Simulation summary

At the r2SCAN+U level, Cu6AmO8Cl (space group Fm-3m) shows a Drude plasma energy ħΩ_p of 0.60 eV, a root mean square (RMS) electron velocity on the Fermi surface of 1.21 ×10⁵ m/s, a figure of merit ρ_0λ of 221 ×10⁻¹⁶ Ω m² and a current spin polarization of 100 %.